transition-state theory on r2SCAN+rVV10 gives the reaction Hf(NEtMe)4 → Hf(NEtMe)3* + NEtMe* (Hf(NEtMe)4 = tetrakis(ethylmethylamido)hafnium) at a full inhibitor layer of trimethoxy(propyl)silane (bound by Si(nPr)(OMe)3 → SiC5H13O2* + CH2O* + ½ H2; 2.0 per nm²) on W (110), bare (supercell area 1.48 nm², p_gas = 10 Pa) (remark: not checked against measurements; from a constrained structure, not a true saddle; the inhibitors move aside, over an unknown barrier; with estimated vibrations) a log10 of the prefactor of the reaction from the adsorbed state in s⁻¹ (250 °C) of 9.6 and a log10 of the rate constant of the reaction from the adsorbed state in s⁻¹ (250 °C) of -30.4. transition-state theory on r2SCAN+rVV10 predicts that the reaction SiMe3(NHSiMe3) → hmds* + H* (by N-H scission, opening one of the surface's Si-O bonds; SiMe3(NHSiMe3) = hexamethyldisilazane) on methylated a-SiO2 slab modeling SiOCH, bearing 2.8 Si-CH3 groups and 1.4 OH groups per nm² (supercell area 1.45 nm², p_gas = 10 Pa) (remark: this method missed its lab check on sticking probabilities; a higher saddle may lie on the way; one patch of a glass that a learned potential made; the saddle may be that of another motion; the slab may have a lower form; with estimated vibrations) has a log10 of the prefactor of the reaction from the adsorbed state in s⁻¹ (250 °C) of 11.6 and a log10 of the rate constant of the reaction from the adsorbed state in s⁻¹ (250 °C) of -8.2. transition-state theory on r2SCAN+rVV10 predicts that the reaction O-[C4H12NSi]* + Hf(NMe2)4 → O-Hf(NMe2)3* + [C4H12NSi]NMe2 (Hf(NMe2)4 = tetrakis(dimethylamido)hafnium) at a full inhibitor layer of bis(dimethylamino)dimethylsilane (bound by SiMe2(NMe2)2 + H* → SiC4H12N* + C2H7N; 1.7 per nm²) on amorphous HfO2 with 6.7 OH per 100 Å² of surface (supercell area 1.19 nm², p_gas = 10 Pa) (remark: not checked against measurements; a higher saddle may lie on the way; an unconfirmed saddle; one patch of a glass that a learned potential made; other bonds change too; with estimated vibrations) has a log10 of the prefactor of the reaction from the adsorbed state in s⁻¹ (250 °C) of 7.5 and a log10 of the rate constant of the reaction from the adsorbed state in s⁻¹ (250 °C) of -10.6. transition-state theory on r2SCAN+rVV10 gives the reaction [C4H10N]* + HfCl4 → Cl* + [C4H10N]HfCl3 at a full inhibitor layer of butylamine (bound by BuNH2 → C4H10N* + ½ H2; 6.1 per nm²) on bare Cu(111) (1.48 nm² cell, gas at 10 Pa) (remark: not checked against measurements; from a constrained structure, not a true saddle; with estimated vibrations) a log10 of the prefactor of the reaction from the adsorbed state in s⁻¹ (250 °C) of 12.7 and a log10 of the rate constant of the reaction from the adsorbed state in s⁻¹ (250 °C) of -9.6. transition-state theory on r2SCAN+rVV10 gives the reaction [C6H17N2Si]* + Mo(NMe2)4 → NMe2* + [C6H17N2Si]Mo(NMe2)3* (Mo(NMe2)4 = tetrakis(dimethylamido)molybdenum) at a full inhibitor layer of bis(dimethylamino)dimethylsilane (bound by SiMe2(NMe2)2 → SiC6H17N2* + ½ H2; 2.0 per nm²) on bare Mo(110) (1.54 nm² cell, gas at 10 Pa) (remark: not checked against measurements; a structure isn't fully relaxed; from a constrained structure, not a true saddle; with estimated vibrations) a log10 of the prefactor of the reaction from the adsorbed state in s⁻¹ (250 °C) of 9.4 and a log10 of the rate constant of the reaction from the adsorbed state in s⁻¹ (250 °C) of -24.7. transition-state theory on r2SCAN+rVV10 gives the reaction Ru(EtCp)2 → Ru(EtCp)* + EtCp* (Ru(EtCp)2 = bis(ethylcyclopentadienyl)ruthenium) at a full inhibitor layer of butanal (bound by butanal → C4H7O* + ½ H2; 6.1 per nm²), less one molecule per cell, on Co (0001), bare (supercell area 1.47 nm², p_gas = 10 Pa) (remark: not checked against measurements; from a constrained structure, not a true saddle; the inhibitors move aside, over an unknown barrier; the reference layer relaxed to a lower form; with estimated vibrations) a log10 of the prefactor of the reaction from the adsorbed state in s⁻¹ (250 °C) of 13.1 and a log10 of the rate constant of the reaction from the adsorbed state in s⁻¹ (250 °C) of -58.9. transition-state theory on r2SCAN+rVV10 gives the reaction [C7H5O2]* + Ru(EtCp)2 → EtCp* + [C7H5O2]Ru(EtCp) (Ru(EtCp)2 = bis(ethylcyclopentadienyl)ruthenium) at a full inhibitor layer of benzoic acid (bound by PhCOOH + NH2* → C7H5O2* + NH3; 4.3 per nm²), less one molecule per cell, on amorphous Si3N4 with surface densities of 4.3 NH2 and 4.3 NH per nm² (supercell area 1.16 nm², p_gas = 10 Pa) (remark: not checked against measurements; from a constrained structure, not a true saddle; its edge-sharing tetrahedra may be unusually reactive; one patch of a glass that a learned potential made; the slab has a lower form; with estimated vibrations) a log10 of the prefactor of the reaction from the adsorbed state in s⁻¹ (250 °C) of 12.9 and a log10 of the rate constant of the reaction from the adsorbed state in s⁻¹ (250 °C) of -54.5. transition-state theory on r2SCAN+rVV10 predicts that the reaction Si(OH)(OtBu)3 → Si(OH)(OtBu)2* + OtBu* (Si(OH)(OtBu)3 = tris(tert-butoxy)(hydroxy)silane) on Ru (0001), bare (supercell area 1.01 nm², p_gas = 10 Pa) (remark: this method missed its lab check on sticking probabilities; crowded by its periodic images) has a log10 of the prefactor of the reaction from the adsorbed state in s⁻¹ (250 °C) of 10.3 and a log10 of the rate constant of the reaction from the adsorbed state in s⁻¹ (250 °C) of 8.0. transition-state theory on r2SCAN+rVV10 gives the reaction MoOF4 → MoOF3* + F* on amorphous TiO2 with 4.1 OH per 100 Å² of surface (supercell area 1.46 nm², p_gas = 10 Pa) (remark: this method missed its lab check on sticking probabilities; a lower path may exist; one patch of a glass that a learned potential made; with estimated vibrations) a log10 of the prefactor of the reaction from the adsorbed state in s⁻¹ (250 °C) of 13.1 and a log10 of the rate constant of the reaction from the adsorbed state in s⁻¹ (250 °C) of 6.0. transition-state theory on r2SCAN+rVV10 gives the reaction MoCl5 → MoCl4* + Cl* at a full inhibitor layer of butanal (bound by butanal → C4H7O* + ½ H2; 5.6 per nm²) on clean TiN(100) (supercell area 1.78 nm², p_gas = 10 Pa) (remark: not checked against measurements; each molecule is taken to wait as the bound ion; from a constrained structure, not a true saddle; the adsorbed precursor is ionized, so this holds only at about one per cell; the inhibitors move aside, over an unknown barrier; the top may be a constrained point on the way into the layer; with estimated vibrations) a log10 of the prefactor of the reaction from the adsorbed state in s⁻¹ (400 °C) of 10.8 and a log10 of the rate constant of the reaction from the adsorbed state in s⁻¹ (400 °C) of 7.5. transition-state theory on r2SCAN+rVV10 gives the reaction EtSH → SEt* + H* (by S-H scission; EtSH = ethanethiol) on amorphous Al2O3 with 7.2 OH per 100 Å² of surface (supercell area 1.11 nm², p_gas = 10 Pa) (remark: this method missed its lab check on sticking probabilities; one patch of a glass that a learned potential made; the slab has a lower form; with estimated vibrations) a log10 of the prefactor of the reaction from the adsorbed state in s⁻¹ (250 °C) of 12.1 and a log10 of the rate constant of the reaction from the adsorbed state in s⁻¹ (250 °C) of 6.6. transition-state theory on r2SCAN+rVV10 predicts that the reaction Si-H* + SiH2I2 → Si-SiH2I* + HI on Si(100)-2×1:H, with a single H on every dimer atom (supercell area 1.18 nm², p_gas = 10 Pa) (remark: this method missed its lab check on sticking probabilities; an upper limit; other bonds change too; the saddle may be that of another motion; with estimated vibrations) has a log10 of the prefactor of the reaction from the adsorbed state in s⁻¹ (250 °C) of 13.0 and a log10 of the rate constant of the reaction from the adsorbed state in s⁻¹ (250 °C) of -2.2.